Computed values

At the DFT-r2SCAN level, an O atom (bonded to 1 Ga and 2 Zn at 1.86 to 2.00 Å) in low-density non-crystalline InGaZnO4 (mass density 5.53 g/cm³) (no defects, quench #5) (remark: such values missed their lab check; a learned potential made the glass) shows a ¹⁷O quadrupolar coupling constant C_Q of 3.29 MHz and an asymmetry parameter η of the electric field gradient tensor of 0.27.